Simulation summary

1. h-BN in P63/mmc, vacancy of N, at the measured lattice, charge 0, spin 1/2, about Cs symmetry, nucleus: B with 2 N at 1.46 to 1.48 Å, 2.42 Å from the atom with the most spin, mean of 2 alike: PBEsol on HSE06 geometries a_iso(¹¹B) 42.9 MHz, dipolar hyperfine coupling T of ¹¹B (A∥ = a_iso + 2T) 11.2 MHz, ¹¹B quadrupolar coupling constant C_Q 2.37 MHz, net unpaired spin inside the atomic Voronoi polyhedron 0.188 electrons